DFT results

Compound  Symmetry  Functional  Result
I6 Ru1 Zr1  P31m  r2SCAN+rVV10  atomic volume 36.0 A^3/atom
Nb4 Rh1  R-3m  r²SCAN  bare Drude plasma energy 5.09 eV; lowest principal unscreened plasma frequency 4.96 eV; energy of the lowest plasmon mode 10.58 eV; localised surface plasmon Q factor (−ε1/ε2) for 633 nm light 0.43; αs (opaque sample) 30 %; luminous transmittance T_lum for a 10 nm thin film 13 %
BaCeCuTe3  Cmcm  r2SCAN+rVV10  atomic volume 32.6 A^3/atom
LaScRuSi2  I-4m2  r²SCAN  La 5d projected DOS at the Fermi level (states/eV per La atom) 0.63; La 4f projected DOS at the Fermi level (states/eV per La atom) 0.060; Sc 3d projected DOS at the Fermi level (states/eV per Sc atom) 0.36; Ru 4d projected DOS at the Fermi level (states/eV per Ru atom) 0.83; Si 3p projected DOS at the Fermi level (states/eV per Si atom) 0.25
Hf1 Zn2 Zr9  P4/mmm  r²SCAN  C_abs/V of a small sphere in water (400–700 nm) 15 μm²/μm³; C_abs/V of a small sphere in water (700–1350 nm) 3.6 μm²/μm³
Bi1 Ga1 Sb1 Sr2  Pmmn  r2SCAN+rVV10  maximum ρλ over the transport axes 282 ×10⁻¹⁶ Ω m²
Li4Sm3Ge4  Immm  r²SCAN  formation energy from the elements -0.76 eV atom⁻¹
Ca1 Ge12 Pt4  Im-3  r²SCAN  distance between the nearest platinum and germanium atoms 2.50 Å; distance between the nearest calcium and germanium atoms 3.32 Å